Calculated properties

| Formula | Space group | System | Functional | Result |
|---|---|---|---|---|
| Pt3Cu2Au3B | P-62m, No. 189 | - | DFT-r2SCAN | calculated energy band gap 0.00 eV |
| GeSe | Cc, No. 9 | (001)-oriented surface | r2SCAN+rVV10 | γ_surf 0.22 J m⁻² |